Task: estimate the r2SCAN+rVV10 result for CsNi27Ge9Te18 [P-6m2].
Answer: atomic volume 22.8 A^3/atom

Q: What does DFT (r2SCAN) give for KHf2N3 [P63/mmc]?
A: The formation enthalpy is -1.61 eV atom⁻¹.

Task: estimate the hybrid DFT (HSE06) result for Ba6Ge5N2 [Pmmn].
Answer: computed VBM–CBM gap 0.00 eV

Q: What does DFT (r2SCAN) give for Sc4Ag2GaAl (101) [P4/mmm]?
A: The work function is 3.22 eV.

Task: estimate the hybrid DFT (HSE06) result for Ca3Cd(O2)4 [R-3].
Answer: total magnetic moment per atom 0.00 μ_B/atom

Q: What does r2SCAN+rVV10 give for CaMgTe2 [I-42d]?
A: The computed VBM–CBM gap is 3.07 eV.

Q: What does r2SCAN+rVV10 give for Be2Au4O5(OH)3F3 [P2_1/m]?
A: The atomic volume is 10.7 A^3/atom.

Task: estimate the DFT (r2SCAN) result for Pd7Al [Fm-3m].
Answer: atomic volume 14.7 A^3/atom

Task: estimate the r2SCAN+rVV10 result for Ga3Al2O6(AsO4) [C2/m].
Answer: density ρ 4.82 g/cc, energy above the convex hull of competing phases 40 meV per atom and atomization energy per atom 5.34 eV atom⁻¹

Q: What does DFT (r2SCAN) give for Y3HfN4 [R-3m]?
A: The shear modulus G is 144 GPa and the E-modulus is 347 GPa.

Task: estimate the DFT (PBEsol) result for Ni5AuB4 [C2/m].
Answer: formation enthalpy -0.26 eV atom⁻¹

Task: estimate the DFT (r2SCAN) result for Sc2Re3Al [P6_3/mmc].
Answer: shear modulus G 75 GPa and E-modulus 198 GPa

Task: estimate the DFT (r2SCAN) result for GaHf3N2 [P6_3/mmc].
Answer: formation enthalpy -1.43 eV atom⁻¹

Q: What does DFT (r2SCAN) give for BaLaPd2 [Pmn21]?
A: The density ρ is 7.22 g/cc, the energy above the convex hull of competing phases is 16 meV per atom, the atomization energy per atom is 4.25 eV atom⁻¹ and the DOS at the Fermi level is 0.78 per eV per atom.

Q: What does DFT (r2SCAN) give for SrCaCuScO3S (001) [P4/nmm]?
A: The γ_surf is 0.88 J m-2.

Task: estimate the DFT (r2SCAN) result for Hf4N5 [I4/m].
Answer: total magnetic moment per atom 0.00 μ_B/atom